Relaxed structures from a DFT study of Hf on Al's site next to N on O's site in Al2O3 (R-3c)

They can include metastable forms, forms that only their symmetry keeps from distorting, and reference structures, such as a clean host or a free molecule. Many lattices were held, and may come from another functional. Learned potentials proposed many of the starting structures, and made any amorphous part.

A supercell with the defect (75 Al, 1 Hf, 1 N and 113 O atoms, charge +1, net moment 1 μB), relaxed in HSE06:
190
Lattice="4.7596 10.9917 -4.3321 7.1393 -9.6178 -4.3321 -11.8989 -1.374 -4.3321" pbc="T T T"
Al 0 0.008 -11.079
Al -0.001 -2.757 -10.592
Al -2.381 1.381 -10.596
Al 2.379 1.366 -10.586
O -3.119 -5.394 -9.759
O -0.92 -4.147 -9.775
O -3.128 -2.875 -9.791
O -3.319 0.007 -9.761
O 6.22 0 -9.757
O -0.725 1.263 -9.759
O -0.923 4.122 -9.755
O 1.647 -2.861 -9.745
O -0.748 -1.283 -9.719
O 4.031 -1.261 -9.747
O 1.449 -0.009 -9.745
O 4.029 1.259 -9.745
O 1.651 2.849 -9.745
O -3.107 2.862 -9.75
O -3.111 5.384 -9.75
Al -2.439 -1.384 -8.982
Al -4.773 -5.502 -8.912
Al 0.011 -5.504 -8.909
Al 2.384 -1.38 -8.904
Al 7.136 -1.377 -8.915
Al 4.76 2.743 -8.901
Al -4.76 2.76 -8.909
Al 0 2.752 -8.912
Al -2.396 6.87 -8.907
Al -2.381 -4.187 -8.481
Al -4.758 -8.245 -8.421
Al 2.4 -4.13 -8.435
Al -4.79 0.022 -8.446
Al 0.008 0.006 -8.436
Al 4.758 0 -8.423
Al 9.516 0 -8.423
Al -2.382 4.144 -8.438
Al 2.38 4.098 -8.421
Al -4.765 8.249 -8.413
N -1.555 -2.68 -7.651
O -3.838 -9.618 -7.581
O -6.411 -8.358 -7.585
O -1.657 -8.361 -7.577
O -4.032 -6.761 -7.582
O 0.729 -6.769 -7.577
O -6.217 -5.497 -7.589
O -1.452 -5.522 -7.587
O 3.312 -5.498 -7.581
O 0.769 -4.275 -7.583
O -4.029 -4.24 -7.595
O 5.492 -4.232 -7.587
O -6.435 -2.64 -7.593
O 3.112 -2.637 -7.586
O 7.863 -2.638 -7.6
O -3.896 -1.397 -7.629
O 0.934 -1.371 -7.57
O 5.679 -1.376 -7.59
O 10.44 -1.372 -7.588
O -6.414 -0.108 -7.578
O 3.111 -0.111 -7.578
O 7.863 -0.111 -7.594
O -1.669 -0.011 -7.622
O -4.038 1.499 -7.585
O 0.727 1.486 -7.577
O 5.486 1.486 -7.586
O 10.246 1.481 -7.577
O 3.304 2.742 -7.577
O 8.063 2.746 -7.585
O -6.219 2.753 -7.58
O -1.445 2.788 -7.593
O -4.031 4.018 -7.589
O 0.735 4.009 -7.58
O 5.488 4.008 -7.577
O -6.411 5.611 -7.586
O -1.652 5.616 -7.586
O 3.112 5.597 -7.578
O -3.84 6.874 -7.582
O 0.925 6.86 -7.572
O -6.419 8.134 -7.572
O -1.658 8.136 -7.582
O -4.033 9.729 -7.572
Al -4.827 -2.793 -6.77
Al 9.511 -2.748 -6.77
Al 7.133 1.374 -6.755
Al -2.389 1.494 -6.761
Al -7.138 -6.871 -6.746
Al -2.383 -6.881 -6.737
Al 2.377 -6.861 -6.729
Al 0.129 -2.812 -6.725
Al 4.76 -2.752 -6.746
Al -7.14 1.382 -6.734
Al 2.384 1.374 -6.736
Al -4.761 5.5 -6.745
Al -0.003 5.49 -6.738
Al 4.764 5.489 -6.73
Al -2.386 9.618 -6.731
Al -4.758 -5.509 -6.261
Al -0.003 -5.52 -6.259
Al 4.761 -5.499 -6.258
Al -7.144 -1.362 -6.257
Al 2.401 -1.362 -6.253
Al 7.121 -1.377 -6.277
Al -9.519 2.744 -6.262
Al -4.773 2.761 -6.259
Al 0.018 2.753 -6.258
Al 4.76 2.751 -6.257
Al -2.38 6.873 -6.26
Al 7.14 6.872 -6.252
Al 2.38 -9.609 -6.239
Hf -2.342 -1.337 -6.16
Al 2.375 6.868 -6.244
O 4.034 -9.73 -5.42
O 1.648 -8.133 -5.406
O 6.411 -8.136 -5.417
O -0.924 -6.878 -5.409
O 3.838 -6.869 -5.414
O -3.107 -5.629 -5.413
O 1.649 -5.615 -5.41
O 6.41 -5.613 -5.416
O -5.515 -4.022 -5.427
O -0.717 -4.004 -5.412
O 4.038 -4.016 -5.417
O -3.347 -2.879 -5.409
O 1.505 -2.771 -5.412
O 6.213 -2.75 -5.423
O -8.059 -2.74 -5.412
O -10.243 -1.482 -5.398
O -5.47 -1.49 -5.425
O 4.036 -1.487 -5.418
O -7.867 0.114 -5.408
O 1.677 0.124 -5.403
O 6.399 0.116 -5.431
O -3.198 0.26 -5.382
O -10.441 1.374 -5.413
O -5.698 1.388 -5.409
O -0.931 1.371 -5.417
O 3.846 1.38 -5.411
O -7.873 2.637 -5.415
O 1.657 2.637 -5.411
O 6.408 2.644 -5.417
O -3.104 2.685 -5.425
O -5.485 4.237 -5.421
O -0.722 4.234 -5.417
O 4.032 4.236 -5.415
O -3.301 5.505 -5.418
O 1.459 5.494 -5.415
O 6.215 5.499 -5.415
O -0.73 6.757 -5.423
O 4.029 6.763 -5.421
O 1.651 8.359 -5.424
O 6.415 8.357 -5.406
O 3.836 9.618 -5.416
O -0.555 -1.469 -5.344
Al 4.759 -8.24 -4.574
Al 2.401 -4.144 -4.567
Al -9.519 0.002 -4.566
Al 4.757 -0.002 -4.579
Al -2.37 4.147 -4.574
Al 2.382 4.126 -4.574
Al 4.761 8.243 -4.572
Al -2.359 -4.191 -4.536
Al -4.827 0.025 -4.53
Al 0.064 0.058 -4.516
Al 2.377 -6.876 -4.087
Al -4.784 -2.776 -4.078
Al 4.749 -2.756 -4.103
Al -7.16 1.384 -4.088
Al -2.39 1.419 -4.064
Al 2.408 1.387 -4.087
Al 0.004 5.494 -4.096
Al 4.759 5.497 -4.09
Al 0.048 -2.75 -4.047
O -1.647 -2.85 -3.272
O -4.018 -1.267 -3.282
O -1.463 0.002 -3.269
O 3.106 5.384 -3.259
O 3.11 -5.389 -3.25
O 0.931 -4.13 -3.239
O 3.111 -2.864 -3.243
O 0.751 -1.252 -3.211
O -6.226 0.003 -3.245
O 3.307 0.006 -3.243
O -4.041 1.271 -3.226
O 0.745 1.273 -3.239
O -1.641 2.869 -3.245
O 3.115 2.866 -3.246
O 0.925 4.121 -3.25
Al -2.377 -1.371 -2.396
Al 2.399 -1.372 -2.391
Al 0.007 2.756 -2.397
Al 0.012 -0.004 -1.898
